Simulation summary

According to SevenNet-l3i5 (machine-learned potential), ordered InBr0.25Cl0.75 (space group Cm) has a formation energy of -0.8 eV/atom.
At the BEEF-vdW level, Hf2ZrTa3Cu2 (space group I4mm) shows a formation energy of 0.1 eV/atom.
At the PBEsol+D3(BJ) level, Cs2MgICl3 (space group Immm) shows a formation energy of -2.2 eV/atom.
According to MACE-MPA-0+D3(BJ) (machine-learned potential), Ba2AlO3Br (space group P4/nmm) has a formation energy of -2.9 eV/atom.
At the AM05 level, Ba2Sr2Pd (space group P4/mmm) shows a formation energy of -0.2 eV/atom.
At the N12 level, Pt7Au (space group Fm-3m) shows a formation energy of 0.0 eV/atom.
At the LDA level, Zr3In (space group P63/mmc) shows a formation energy of -0.3 eV/atom.
According to MACE-MPA-0 (machine-learned potential), VMo2Mn (space group F-43m) has a formation energy of -0.1 eV/atom.
At the SCAN level, BaAs2 (space group P21/m) (remark: doubtful: it includes the strain energy of another functional's geometry) shows a formation energy of -0.9 eV/atom.
According to LDA, Li2CdGeSe2Te2 (space group Fmm2) (remark: doubtful: it includes the strain energy of another functional's geometry) has a formation energy of -0.6 eV/atom.
According to LDA, Ag2InBSe4 (space group I-4) (remark: doubtful: it includes the strain energy of another functional's geometry) has a formation energy of -0.2 eV/atom.
According to MS-PBEl, Hf2TiNbN (space group P4/mmm) has a formation energy of -0.7 eV/atom.